| crystal | symmetry | functional | formation energy per atom [eV atom⁻¹] |
|---|---|---|---|
| Fe8Rh3Pd2Ni3 | Amm2 | MACE-MPA-0 (machine-learned potential) | -0.01 |
| monoclinic NaZrPO$_{5}$ | C2/c | r2SCAN | -3.00 |